Within r²SCAN, tetragonal As3Ba2GePd4 in No. 115 is found to have a formation enthalpy of -0.80 eV atom⁻¹.
Within r²SCAN, cubic Cs2IrKO6 in No. 225 is found to have a formation enthalpy of -1.15 eV atom⁻¹.
Within r²SCAN, tetragonal Au3Cu4Pt in No. 139 is found to have a formation enthalpy of -0.10 eV atom⁻¹.
tetragonal BaCaGa2 in No. 123 was studied in r²SCAN, where its formation enthalpy equals -0.44 eV atom⁻¹.
orthorhombic EuIn4Ir in No. 63 was studied in r²SCAN, where its formation enthalpy equals -0.49 eV atom⁻¹.
Within r²SCAN, monoclinic CdK2S4Zn2 in No. 12 is found to have a formation enthalpy of -1.10 eV atom⁻¹.
trigonal Cs3NaNp2O9 in No. 164 was studied in r²SCAN, where its formation enthalpy equals -2.43 eV atom⁻¹.
Within r2SCAN+rVV10, monoclinic C10H6N2S2 in No. 15 is found to have a formation enthalpy of 0.09 eV atom⁻¹.